Compound & Symmetry & System & Method & Remark & Substitution energy [eV] \\
\hline
GaAs & - & B$_\text{Ga}$ defect, site fraction 1/16 & MACE-MPA-0 (machine-learned potential) & - & 1.69 \\
Na$_3$OCl & No. 221 & Te$_\text{Cl}$ defect, site fraction 1/8 & r²SCAN+D4 & - & 3.05 \\
stishovite (SiO$_2$) & - & Ag$_\text{Si}$ defect, site fraction 1/8 & MACE-MPA-0 (machine-learned potential) & - & 10.29 \\
Pb$_3$S$_2$Se & No. 164 & Sb$_\text{Pb}$ defect (next to 6 S), site fraction 1/12 & DFT-LDA & doubtful: it includes the strain energy of another functional's geometry & 1.10 \\
Mg$_6$As$_2$BiSb & No. 42 & Si$_\text{As}$ defect, site fraction 1/10 & DFT (PBE) & - & 1.68 \\
WSeTe & P63mc & Sb substituting for Se, 1 in 8 & r²SCAN+rVV10 & doubtful: it includes the strain energy of another functional's geometry & 2.11 \\
B1 InN & - & Mn$_\text{In}$ defect, site fraction 1/16 & DFT (PBE) & - & 0.07 \\
Ga$_4$N$_3$P & No. 156 & Zn$_\text{Ga}$ defect (site 2 of 4), site fraction 1/16 & DFT-LDA & doubtful: it includes the strain energy of another functional's geometry & -0.01 \\
Cu$_3$HgC & No. 166 & Pb$_\text{Hg}$ defect, site fraction 1/7 & DFT (PBE) & - & 0.31 \\
Zn4Si3GeN8 & P1 & O substituting for N (site 6 of 8), 1 in 16 & MACE-MPA-0 (machine-learned potential) & - & -1.85 \\
Sb$_2$S$_3$ & No. 12 & As$_\text{S}$ defect (3-fold site), site fraction 1/18 & r²SCAN+rVV10 & doubtful: it includes the strain energy of another functional's geometry & 1.43 \\
In$_2$Al$_2$N$_3$P & No. 25 & Zn$_\text{Al}$ defect (next to 2 N), site fraction 1/8 & DFT (PBEsol) & - & 1.26 \\
CoNi$_3$Si$_8$ & No. 47 & As$_\text{Si}$ defect (next to 4 Ni), site fraction 1/16 & SevenNet-l3i5 (machine-learned potential) & - & 0.48 \\
Mg$_4$ZnO$_5$ & No. 166 & F$_\text{O}$ defect (site 3 of 3), site fraction 1/20 & r2SCAN meta-GGA & doubtful: it includes the strain energy of another functional's geometry & 1.68 \\
HfTi$_3$N$_2$ & No. 38 & C$_\text{N}$ defect (next to 1 Hf and 5 Ti), site fraction 1/8 & DFT (PBEsol) & - & 2.15 \\
HfNbS$_4$ & No. 164 & Ta$_\text{Nb}$ defect, site fraction 1/4 & r²SCAN+rVV10 & doubtful: it includes the strain energy of another functional's geometry & -0.14 \\